| Formula | Space group | Functional | Result |
|---|---|---|---|
| intermetallic Dy8CoGa3 | P63mc, no. 186 | DFT-r2SCAN | elastic tensor component C11 101 GPa; elastic tensor component C12 49.2 GPa; elastic tensor component C13 40.9 GPa; elastic tensor component C33 72.9 GPa; elastic tensor component C44 45.6 GPa |
| NaTl2WF6 | C2/m | r2SCAN+U | mean Bader effective charge QB of Na 0.91 e; mean Bader effective charge QB of Tl 0.89 e; mean Bader effective charge QB of W 2.18 e; mean Bader effective charge QB of F -0.81 e |